With PBE, we obtain for a freestanding sheet of SrTe<sub>6</sub>Zr (under an in-plane biaxial strain of +3.6%) (remark: doubtful) a WF of 4.61 eV.
With PBEsol, we obtain for a freestanding sheet of CuO<sub>4</sub>Sn<sub>3</sub> (uniaxial strain ε<sub>yy</sub> = +6%, y in-plane and ⊥ shortest lattice vector) (remark: doubtful) a WF of 4.93 eV.
Calculations on a freestanding sheet of WSe<sub>2</sub> (tungsten diselenide) with optB86b-vdW yield a WF of 5.12 eV.
With PBEsol, we obtain for a sheet of SnCuO2 (+4.5% uniaxial strain in its plane, at right angles to a shortest lattice vector) (remark: doubtful) a WF of 5.31 eV.
Calculations on a freestanding sheet of HfS<sub>2</sub>Se<sub>2</sub>Sn with PBE (remark: doubtful) yield a WF of 6.02 eV.
With PBE+D3(BJ), we obtain for a sheet of HfTe2 a WF of 4.75 eV.
Calculations on a freestanding sheet of Se<sub>4</sub>TiZr (under an in-plane biaxial strain of +1.6%) with LDA (remark: doubtful) yield a WF of 5.57 eV.
Calculations on a sheet of WReS4 (+2% uniaxial strain in its plane, at right angles to a shortest lattice vector, other dimensions held) with LDA yield a WF of 4.67 eV.
Calculations on a freestanding sheet of HfMoNbS<sub>6</sub> with PBE yield a WF of 5.49 eV.
With HSE06+D3(BJ), we obtain for a sheet of GeSnTe4 (remark: doubtful: this k-mesh is coarse for a metal) a WF of 5.21 eV.
Calculations on a sheet of InP with WC (remark: doubtful) yield a WF of 5.75 eV.
Calculations on a freestanding sheet of Ge<sub>2</sub>S<sub>4</sub>Se<sub>3</sub>Sn<sub>2</sub>Te (under an in-plane biaxial strain of -1.6%) with PBEsol (remark: doubtful) yield a WF of 5.40 eV.
With PBE, we obtain for a nanosheet of Mo4SSeTe6 (remark: doubtful) a WF of 4.74 eV.
With r²SCAN+rVV10, we obtain for a sheet of TiVSnS6 a WF of 6.00 eV.
With r²SCAN, we obtain for a freestanding sheet of Re<sub>2</sub>SSe<sub>3</sub> (remark: doubtful) a WF of 4.57 eV.
Calculations on a freestanding sheet of TaS<sub>2</sub> (tantalum disulfide) (under an in-plane biaxial strain of +4%) with PBE yield a WF of 6.00 eV.
With LDA, we obtain for a freestanding sheet of C (carbon) (under an in-plane biaxial strain of +2%) a WF of 4.66 eV.
With PBEsol, we obtain for a freestanding sheet of MoReS<sub>2</sub>Se<sub>2</sub> (under an in-plane biaxial strain of +1.5%) (remark: doubtful) a WF of 4.08 eV.
Calculations on a freestanding sheet of Ga<sub>2</sub>Se<sub>2</sub>Te (cell parameters taken from Sb<sub>2</sub>Se<sub>2</sub>Te) with PBEsol (remark: doubtful) yield a WF of 5.91 eV.
Calculations on a freestanding sheet of NbSSe (under an in-plane biaxial strain of +2%) with PBE (remark: doubtful) yield a WF of 6.05 eV.
With PBE, we obtain for a freestanding sheet of NbS<sub>4</sub>W (under an in-plane biaxial strain of +4%) a WF of 6.01 eV.
Calculations on a freestanding sheet of CdO (cadmium oxide) with LDA (remark: doubtful) yield a WF of 4.47 eV.
Calculations on a freestanding sheet of Se<sub>2</sub>Te<sub>2</sub>TiZr (under an in-plane biaxial strain of +1.5%) with r²SCAN yield a WF of 5.01 eV.
Calculations on a sheet of NbWS2Se2 (-0.75% biaxial strain in its plane) with PBEsol (remark: doubtful) yield a WF of 5.40 eV.